[r²SCAN] MoTa₂O₈ [Cmm2, #35] (remark: doubtful): average electron effective mass = 2.77 m_0
[GGA-PBEsol] CdTl₂SiS₄ [I4̄2m, #121], at the lattice parameters of Tl₂CdGeS₄: average electron effective mass = 0.39 m_0
[r²SCAN] C₈H₇NO₂ [P2₁, #4]: average electron effective mass = 4.11 m_0
[r2SCAN+D3(BJ)] C₁₄H₁₂F₁₂I₂N₂ [P1̄, #2], under 2 GPa pressure (remark: doubtful): average electron effective mass = 6.47 m_0
[optB88-vdW] ordered Ta₁.₅Nb₀.₅O₅ [Cm, #8], under 8 GPa pressure (remark: doubtful: the cell's symmetry or starting geometry may have kept it from a lower structure): average electron effective mass = 1.26 m_0
[r2SCAN+rVV10] carbon dioxide-III, under 2 GPa pressure: average electron effective mass = 1.28 m_0
[rev-vdW-DF2] TlGaCl6 [C2]: average electron effective mass = 0.70 m_0
[optB88-vdW] C₅H₇N₁₁O₆ [P1̄, #2]: average electron effective mass = 4.50 m_0
[HSE] Bi₂Sr₂O₇ [C2/m, #12]: average electron effective mass = 0.51 m_0
[GGA-PBEsol] alpha-alane (aluminum trihydride), under 15 GPa pressure: average electron effective mass = 0.33 m_0
[r2SCAN+D3(BJ)] C₈H₁₈N₂Te₄ [C2/m, #12], under biaxial strain of -0.75% in the (100) plane: average electron effective mass = 1.34 m_0
[HLE16] GaZnSbS [R3m, #160]: average electron effective mass = 0.14 m_0
[r²SCAN] Mg₂SiS₄ [P3̄m1, #164], +2% axial strain along [112̄0] at fixed cross-section: average electron effective mass = 0.33 m_0
[GLLB-SC] TiCd₆O₈ [Fm3̄m, #225] (remark: doubtful: the differences between the cells may be largely numerical noise or rounding): average electron effective mass = 0.25 m_0
[r²SCAN] CuLaF₆ [R3̄m, #166]: average electron effective mass = 1.25 m_0
[TASK] AlZnNO [Pmc2₁, #26]: average electron effective mass = 0.30 m_0
[DFT-LDA] pyrochlore lanthanum zirconium oxide: average electron effective mass = 0.93 m_0
[r2SCAN+rVV10] C₂₂H₂₄S₂ [P1̄, #2], under 1.5 GPa pressure (remark: doubtful): average electron effective mass = 4.09 m_0
[TASK] SbAlAs₂ [P3m1, #156]: average electron effective mass = 0.31 m_0
[AK13] In₄Li₃RbH₄ [Pm, #6] (remark: doubtful): average electron effective mass = 0.27 m_0
[GGA-PBEsol] ScY₃O₆ [R3̄, #148], (101̄0) biaxial strain, ε∥ = +2.25%, ε⊥ = 0: average electron effective mass = 0.53 m_0
[mBEEF] monoclinic benzene (C₆H₆) [P2₁/c, #14]: average electron effective mass = 1.66 m_0
[rVV10] Ge₂H₁₂B₂N₂ [P2₁/c, #14], under 2 GPa pressure: average electron effective mass = 0.60 m_0
[HSE] SnMg₆O₈ [Fm3̄m, #225], under biaxial strain of +1.5% in the (001) plane: average electron effective mass = 0.35 m_0